DFT results

* silver sulfide (AgS$_{2}$) (C2/m, No. 12), at 600 K: r²SCAN+rVV10 median mean free path of heat carriers 8.7 nm, median speed of heat-carrying phonons 1.8 km/s, thermal-conductivity-weighted median phonon lifetime 4.4 ps
* Al4 B6 O15 (R3, No. 146), at 600 K: r²SCAN median mean free path of heat carriers 30 nm, median speed of heat-carrying phonons 4.7 km/s, thermal-conductivity-weighted median phonon lifetime 5.8 ps
* Mg1 O6 Te1 Zn2 (C2/c, No. 15), at 600 K: r²SCAN median mean free path of heat carriers 51 nm, median speed of heat-carrying phonons 3.2 km/s, thermal-conductivity-weighted median phonon lifetime 14 ps
* ordered Ge$_{0.5}$Si$_{0.5}$As$_{0.5}$P$_{0.5}$ (P3m1, No. 156), at 300 K: r²SCAN+rVV10 median mean free path of heat carriers 200 nm, median speed of heat-carrying phonons 2.9 km/s, thermal-conductivity-weighted median phonon lifetime 70 ps
* barium manganese zirconium oxide (Ba$_{3}$Mn$_{2}$ZrO$_{9}$) (P6$_{3}$/mmc, No. 194), at 300 K: r²SCAN+U median mean free path of heat carriers 51 nm, median speed of heat-carrying phonons 3.1 km/s, thermal-conductivity-weighted median phonon lifetime 14 ps
* TiFeRuGe (F-43m), at 300 K: r²SCAN median mean free path of heat carriers 36 nm, median speed of heat-carrying phonons 3.2 km/s, thermal-conductivity-weighted median phonon lifetime 12 ps
* Y2Be2GeO7 (P-421m), at 300 K: r²SCAN median mean free path of heat carriers 55 nm, median speed of heat-carrying phonons 4.0 km/s, thermal-conductivity-weighted median phonon lifetime 12 ps
* P2 Se6 Te1 (R3, No. 146), at 300 K: r²SCAN+rVV10 median mean free path of heat carriers 17 nm, median speed of heat-carrying phonons 1.5 km/s, thermal-conductivity-weighted median phonon lifetime 10 ps
* Gd1 O7 Sb1 Sc1 Y1 (Imma, No. 74), at 300 K: r²SCAN median mean free path of heat carriers 15 nm, median speed of heat-carrying phonons 3.3 km/s, thermal-conductivity-weighted median phonon lifetime 3.8 ps
* aluminum selenide (Cc, No. 9), at 600 K: r²SCAN median mean free path of heat carriers 40 nm, median speed of heat-carrying phonons 2.1 km/s, thermal-conductivity-weighted median phonon lifetime 18 ps
* scandium tellurate (P321, No. 150), at 600 K: r²SCAN median mean free path of heat carriers 27 nm, median speed of heat-carrying phonons 3.4 km/s, thermal-conductivity-weighted median phonon lifetime 6.7 ps
* Cd2 Na3 O6 Sb1 (C2/m, No. 12), at 300 K: r²SCAN median mean free path of heat carriers 41 nm, median speed of heat-carrying phonons 3.1 km/s, thermal-conductivity-weighted median phonon lifetime 12 ps
* Ba3CuPtO6 (C2/c), at 300 K: r²SCAN median mean free path of heat carriers 35 nm, median speed of heat-carrying phonons 2.3 km/s, thermal-conductivity-weighted median phonon lifetime 14 ps
* orthorhombic LuGaO$_{3}$, at 300 K: r²SCAN median mean free path of heat carriers 47 nm, median speed of heat-carrying phonons 2.8 km/s, thermal-conductivity-weighted median phonon lifetime 16 ps
* YBiSe3 (R3m), at 300 K: r²SCAN+rVV10 median mean free path of heat carriers 40 nm, median speed of heat-carrying phonons 1.7 km/s, thermal-conductivity-weighted median phonon lifetime 20 ps
* FeGaTeO6 (P-31c), at 600 K: r²SCAN+U median mean free path of heat carriers 18 nm, median speed of heat-carrying phonons 3.6 km/s, thermal-conductivity-weighted median phonon lifetime 4.3 ps
* magnesium manganese selenide (Mg$_{2}$MnSe$_{3}$) (Imm2, No. 44), at 300 K: r²SCAN+rVV10 median mean free path of heat carriers 150 nm, median speed of heat-carrying phonons 2.3 km/s, thermal-conductivity-weighted median phonon lifetime 61 ps
* zinc oxide, at 300 K: r²SCAN median mean free path of heat carriers 120 nm, median speed of heat-carrying phonons 2.7 km/s, thermal-conductivity-weighted median phonon lifetime 43 ps
* chromium iridium fluoride (CrIrF$_{6}$) (R$\bar{3}$, No. 148), at 600 K: r²SCAN+U median mean free path of heat carriers 21 nm, median speed of heat-carrying phonons 3.3 km/s, thermal-conductivity-weighted median phonon lifetime 6.1 ps
* Zn2CrV3O8 (R-3), at 600 K: r²SCAN+U median mean free path of heat carriers 53 nm, median speed of heat-carrying phonons 3.6 km/s, thermal-conductivity-weighted median phonon lifetime 14 ps
* C2 Ca1 Mn1 O6 (R$\bar{3}$, No. 148), at 600 K: r²SCAN+U median mean free path of heat carriers 6.0 nm, median speed of heat-carrying phonons 3.3 km/s, thermal-conductivity-weighted median phonon lifetime 1.6 ps
* CuZn(SO4)2 (P21/c), at 300 K: r²SCAN median mean free path of heat carriers 11 nm, median speed of heat-carrying phonons 2.6 km/s, thermal-conductivity-weighted median phonon lifetime 4.3 ps
* barium strontium calcium telluride (Ba$_{3}$SrCa$_{2}$Te$_{6}$) (C2/m, No. 12), at 600 K: r²SCAN+rVV10 median mean free path of heat carriers 15 nm, median speed of heat-carrying phonons 1.7 km/s, thermal-conductivity-weighted median phonon lifetime 8.2 ps
* barium yttrium rhodium oxide (Ba$_{3}$YRhO$_{6}$) (R$\bar{3}$c, No. 167), at 600 K: r²SCAN median mean free path of heat carriers 14 nm, median speed of heat-carrying phonons 2.7 km/s, thermal-conductivity-weighted median phonon lifetime 5.0 ps